{"compound": "6.25 cat% La-doped t-ZrO2 (P42/nmc) with charge-compensating vacancies on 1.56% of the oxygen sites and dopants filling, one after another, neighboring cation layers normal to the polar-phase b axis", "system": "relaxed lattice, Zr30La2O63 simulation cell", "method": "r2SCAN", "remark": "not checked against measurements", "shortest edge of the pseudocubic cell [Å]": 5.136, "middle edge of the pseudocubic cell [Å]": 5.142, "longest edge of the pseudocubic cell [Å]": 5.229}
{"compound": "vapor-phase ligand metathesis of CuCl with Al(C2H5)3 giving Cu(C2H5) and Al(C2H5)2Cl", "method": "ωB97X-D3(BJ)", "reaction entropy at 298 K and 1 bar [J/(mol K)]": 13.9, "zero-point contribution to the reaction enthalpy [kJ/mol]": 2.0}
{"compound": "the coincidence interface of Rh(111) with TiN(001)", "system": "matched at 16:11 surface cells, rotated by 4.3°, TiN strained by 2.4% and -0.8%", "method": "r2SCAN+rVV10", "remark": "the same calculation in r2SCAN missed its lab check; an idealized interface", "work of adhesion [J/m²]": 2.82}
{"compound": "c-boron arsenide", "system": "Sn substitutional on B (Sn_B), q = +1", "method": "HSE06 (partly with r2SCAN force constants) + T-matrix", "remark": "not checked against measurements; from a small supercell, whose images affect the defect strongly", "resonant phonon-scattering frequency [THz]": 3.0}